Task: estimate the DFT-r2SCAN result for ScHf3Ni2 (Pmc21).
Answer: absorption cross section per unit volume of a small sphere in water from 400 to 700 nm 13 μm²/μm³ and absorption cross section per unit volume of a small sphere in water from 700 to 1350 nm 4.5 μm²/μm³

Task: estimate the DFT-r2SCAN result for Hf₂Ag₃In₂ (C2/m).
Answer: 5p orbital population per In atom (occupied states) 2.5 and DOS-weighted average of E − E_F over occupied In 5p states -3.14 eV

Task: estimate the DFT-r2SCAN result for Ba₂GaSn (P2₁/m).
Answer: V_zz(Ga) -2.91 ×10²¹ V/m², gallium electric field gradient (EFG) asymmetry parameter 0.50, magnitude of C_Q(Ga) 12.0 MHz, highest NQR transition frequency for Ga 6.26 MHz, V_zz(Sn) -10.4 ×10²¹ V/m² and tin electric field gradient (EFG) asymmetry parameter 0.91

Task: estimate the DFT-r2SCAN result for CaTaO2N (I4/mcm).
Answer: Pugh's ratio B/G 1.53, longitudinal wave velocity 7.17 km s⁻¹, shear sound velocity 4.23 km s⁻¹, Debye-averaged speed of sound 4.69 km s⁻¹, Debye temperature T_D 607 K and minimum lattice contribution to the thermal conductivity 1.6 W m⁻¹ K⁻¹

Task: estimate the DFT-r2SCAN result for CaC₂O₄ (C2/m).
Answer: CBM effective mass 4.80 m₀

Q: What does DFT-r2SCAN give for GdLuCu₂O₂Te₂ (P4mm)?
A: The formation energy from the elements is -1.96 eV atom⁻¹.

Q: What does r2SCAN+rVV10 shifted to the HSE06 gap give for RbHg₂BSe₄ (I222)?
A: The calculated onset–gap separation (E_onset − E_gap) is 0.41 eV, the E_onset (direct absorption, α = 10/μm) is 2.76 eV, the α at 589 nm (direct transitions only) is 1.4 per μm and the η_max of an ideal 0.5 μm thick solar cell (direct transitions only) is 20.5 %.

Q: What does DFT-r2SCAN give for Mg₂Pd₉Te (P4/mmm)?
A: The ω_p is 3.58 eV, the rms electron group velocity at E_F is 3.00 ×10⁵ m/s, the ρ_0 × λ is 14.5 ×10⁻¹⁶ Ω m², the minimum unscreened plasma frequency is 3.45 eV, the ħω_p (max) is 3.64 eV and the resistivity scaling figure of merit ρλ for the best axis is 14.4 ×10⁻¹⁶ Ω m².